compound; space group; theory; remark; LiBaBiCl6–LiBaBiI6 mixing energy (P312 endmembers as reference) [meV per atom]
triclinic BiBaLiI3Cl3; P1; DFT (PBEsol); doubtful: the cell and its end members may not have kept one structure; -8.58
LiBaBiI5Cl; P1; DFT-LDA; doubtful: it includes the strain energy of another functional's geometry; -5.84